First-principles data

Formula & Space group & Method & Remark & Result \\
\hline
MgLaNi2As2 & P-3m1 & TM & - & electronic DOS in a window of about ±0.2 eV centered on the Fermi energy 0.483 states/eV per atom \\
MgZn2Te3 & #156 & r2SCAN meta-GGA & doubtful & κL,c(300 K) 9.895 W m-1 K-1 \\